DFT-r2SCAN predicts that SnZrBr6 in R-3 has a lowest q = 0 optical phonon frequency ν<sub>opt</sub> (minus sign if imaginary) of 25.72 1/cm.
MACE-MPA-0+D3(BJ) (machine-learned potential) predicts that BiSbTe<sub>2</sub>Br<sub>2</sub> in Pm has a lowest q = 0 optical phonon frequency ν<sub>opt</sub> (minus sign if imaginary) of 45.84 1/cm.
DFT-PBEsol gives Ag<sub>2</sub>HgSiS<sub>3</sub>Te in Cm a lowest q = 0 optical phonon frequency ν<sub>opt</sub> (minus sign if imaginary) of 20.96 1/cm.
DFT-r2SCAN gives Ba3Be3AsP2H3 in R3 a lowest q = 0 optical phonon frequency ν<sub>opt</sub> (minus sign if imaginary) of 79.64 1/cm, a mean clamped-ion dielectric constant of 8.087, a zero-frequency electronic refractive index (directional average) of 2.844 and a refractive index difference n<sub>e</sub> − n<sub>o</sub> of -0.150.